compound  case  method  remark  reaction energy at infinite separation of the adsorbed species [eV]
reaction Ru(cymene)* + O* → Ru* + cyclo[C(CH(CH3)2)CHCHC(CH3)(O)CHCH]* on Ru(10-11)  cymene: p-cymene  RPBE//rev-vdW-DF2  this method puts whole depositions too far uphill  1.51
*SiCl(CH3)3 → *Si(CH3)3 + *Cl over Mo(110)  -  optB88-vdW//rev-vdW-DF2  not checked against measurements  -1.45